Computed values

ordered Na0.5Li0.5CuHf2Se5 (Amm2, #38); GGA-PBE; energy of formation -1.16 eV per atom
PbMg2BaSb (Pmm2, #25); vdW-DF-C09 (remark: doubtful: it includes the strain energy of another functional's geometry); energy of formation -0.56 eV per atom
ilmenite cadmium metastannate (R-3, #148); r²SCAN; energy of formation -1.64 eV per atom
Sc3CuAu2Si3 (Amm2); vdW-DF2; energy of formation -0.54 eV per atom
Sn5MgO6 (Pm, #6); LDA (remark: doubtful: it includes the strain energy of another functional's geometry); energy of formation -1.53 eV per atom
NbScSiGe (Pmc21, #26); MACE-MPA-0 (machine-learned potential); energy of formation -0.60 eV per atom
Al12W2NbTi (I4/mmm, #139); r²SCAN; energy of formation -0.32 eV per atom
In8Se5S3 (Cm); PET-OMAD-S+D3(BJ) (machine-learned potential); energy of formation -0.49 eV per atom